{"formula": "trigonal MoGaAl", "sg": "P3₂12", "xc": "r²SCAN", "energy of formation [eV/atom]": -0.1}
{"formula": "orthorhombic K₂MgNb₂O₄F₆", "sg": "Fmm2", "xc": "r²SCAN+rVV10", "energy of formation [eV/atom]": -3.3}
{"formula": "α-BaCu₂S₂", "xc": "r²SCAN", "energy of formation [eV/atom]": -1.1}
{"formula": "rhombohedral Ta(SeO₃)F₃", "sg": "R3̄", "xc": "r²SCAN+rVV10", "energy of formation [eV/atom]": -2.4}